Computed values

At the r2SCAN+rVV10+SOC level, SnGe$_{7}$ in I$\bar{4}$2m shows a formation energy of 0.02 eV per atom. At the vdW-DF-cx level, AlPtSr in P$\bar{6}$2m shows a formation energy of -0.77 eV per atom.